Simulation summary

Compound & System & Functional & Remark & Result \\
\hline
hydroxylated wurtzite ZnO(0001), with 5.6 bridging OH per nm² & surface O atom (bonded to H and Zn, and to Cl of the adsorbate; 0.6 Å above the adsorbate-free surface's top heavy atom) beside intact adsorbed Cl2, coverage 0.92 per nm² & r²SCAN+rVV10 & the slab has an unscreened polarization field; partly dissociated, with a bond stretched by over 18%; at best metastable, as a reacted form is lower; a bond of the surface opens & d(O–H) 0.97 Å; d(O–Zn) 2.09 Å; substrate–adsorbate bond distance d(O–Cl) 1.94 Å \\
2H-WSe$_2$ & H in an interstitial position neighboring O substituting for Se, 2H structure, cell fixed at measured values, net charge +1, local symmetry C_3v & PBEsol & - & d(O–H) at the defect 0.985 Å \\
amorphous InGaZnO$_4$ surface at a coverage of 6.9 OH per nm² & surface O atom (bonded to H and In, and to Ga of the adsorbate; donating an H bond to O; 2.0 Å below the adsorbate-free surface's top heavy atom) beside the adsorbed product of the step O-H* + O-GaEt2* → (O)2GaEt* + C2H6 (earlier: GaEt3 binds at O-H and loses Et as C2H6), 0.86 nm⁻² coverage & r²SCAN+rVV10 & one small patch, and a learned potential made the glass; the surface is metastable, as it has a lower form; the product may have lower forms & d(O–H) 0.99 Å; d(O–In) 2.34 Å; substrate–adsorbate bond distance d(O–Ga) 1.94 Å; H···A contact length of the donated hydrogen bond (A = O) 1.71 Å \\
(110) surface of GaAs with one OH group bound to each outermost gallium atom and one hydrogen atom to each outermost arsenic atom & surface O atom (bonded to H and Ga, and to In of the adsorbate; level with the adsorbate-free surface's top heavy atom) beside the adsorbed product of the step O-H* + InMe3 → O-InMe2* + CH4, 0.74 nm⁻² coverage & r²SCAN+rVV10 & the surface is metastable, as it has a lower form; the product may have lower forms & d(O–H) 0.96 Å; d(O–Ga) 1.87 Å; substrate–adsorbate bond distance d(O–In) 2.32 Å \\
amorphous HfO$_2$ surface at a coverage of 6.7 OH per nm² & surface O atom (bonded to H and Hf, and to Al of the adsorbate; level with the adsorbate-free surface's top heavy atom; one of 2 alike) beside intact adsorbed AlMeCl2, 0.84 nm⁻² coverage & r²SCAN+rVV10 & one small patch, and a learned potential made the glass; partly dissociated, with a bond stretched by over 18% & d(O–H) 0.96 Å; d(O–Hf) 2.18 Å; substrate–adsorbate bond distance d(O–Al) 1.84 Å \\
α-Al$_2$O$_3$ (0001) (hydroxylated, bridging OH: 15.3 nm⁻²) & surface O atom (bonded to H and 2 Al, and to Co of the adsorbate; donating an H bond to O; 0.1 Å above the adsorbate-free surface's top heavy atom; one of 2 alike) beside the adsorbed product of the step O-H* + CoCp2 → O-Co(C5H5)* + CpH, 0.73 nm⁻² coverage & r²SCAN+rVV10 & the program warned about the relaxation's electronic state; the product may have lower forms & d(O–H) 0.97 Å; shortest O–Al bond 1.83 Å; longest O-Al bond distance 2.02 Å; substrate–adsorbate bond distance d(O–Co) 2.22 Å; H···A contact length of the donated hydrogen bond (A = O) 1.97 Å \\
hydroxylated hexagonal La2O3(0001), with 10.0 OH per nm² & surface O atom (bonded to H and 3 La, and to Hf of the adsorbate; donating an H bond to O; 0.1 Å below the adsorbate-free surface's top heavy atom) beside the adsorbed product of the step O-Hf(NMe2)3* + H2O → O-Hf(NMe2)2(OH)* + HNMe2 (earlier: Hf(NMe2)4 binds at O-H and loses NMe2 as HNMe2), coverage 0.83 per nm² & r²SCAN+rVV10 & one of several forms of this termination; the surface is metastable, as it has a lower form; the product may have lower forms & d(O–H) 0.97 Å; shortest O–La bond 2.69 Å; longest O-La bond distance 3.02 Å; substrate–adsorbate bond distance d(O–Hf) 2.35 Å; H···A contact length of the donated hydrogen bond (A = O) 1.99 Å \\
clean rutile TiO$_2$(110) & surface O atom (bonded to H and 2 Ti; level with the adsorbate-free surface's top heavy atom) beside reacted acetylacetone (enol) (split into C5H7O2 (on Ti) and H (on O)), 0.87 nm⁻² coverage & r²SCAN+rVV10 & other products may be lower & d(O–H) 0.97 Å; shortest O–Ti bond 2.02 Å; longest O-Ti bond distance 2.03 Å \\
pristine (010) facet of β-phase Ga$_2$O$_3$ & O atom (bonded to H and C; donating an H bond to O) of intact adsorbed HCOOH, 0.73 nm⁻² coverage & r²SCAN+rVV10 & the surface is metastable, as it has a lower form; at best metastable, as a reacted form is lower; a bond of the surface opens & d(O–H) 1.01 Å; d(O–C) 1.34 Å; H···A contact length of the donated hydrogen bond (A = O) 1.55 Å; Δz above the uppermost heavy atom of the adsorbate-free surface 1.9 Å \\
α-cristobalite SiO$_2$(101) slab with single (Q3) silanols at a coverage of 4.9 nm⁻² & surface O atom (bonded to H and Si, and to Zr of the adsorbate; level with the adsorbate-free surface's top heavy atom) beside the adsorbed product of the step O-Zr(NEtMe)3* + O3 → O-Zr(NEtMe)2(NMeCHMe-OOOH)* (earlier: Zr(NEtMe)4 binds at O-H and loses NEtMe as HNEtMe), 0.61 nm⁻² coverage & r²SCAN+rVV10 & the product may have lower forms & d(O–H) 0.97 Å; d(O–Si) 1.65 Å; substrate–adsorbate bond distance d(O–Zr) 2.52 Å \\
bare In$_{0.5}$Ga$_{0.5}$As (110) substrate & O atom (bonded to H and C, and to Ga of the surface) of intact adsorbed iPrOH, 0.69 nm⁻² coverage & r²SCAN+rVV10 & the alloy is an ordered stand-in & d(O–H) 0.98 Å; d(O–C) 1.46 Å; O(adsorbate)-Ga(surface) bond distance 2.06 Å; Δz above the uppermost heavy atom of the adsorbate-free surface 0.9 Å \\